Simulation summary

clean (111) surface of copper, surface Cu atom (bonded to 9 Cu, and to O of the adsorbate; 0.1 Å above the adsorbate-free surface's top heavy atom) beside intact adsorbed MeCHO, surface concentration Γ = 1.14 nm⁻²; r²SCAN ΔSCF on r²SCAN+rVV10 geometries; Cu 2p3/2 BE (vs. EF, one-point calibration to experiment): 932.44 eV; binding energy offset of the copper 2p3/2 photoemission peak from the substrate's own peak: -0.36 eV; Cu 2p3/2 initial-state shift vs. the substrate line: -0.34 eV; ΔBE_final(Cu 2p3/2) vs. substrate peak: -0.02 eV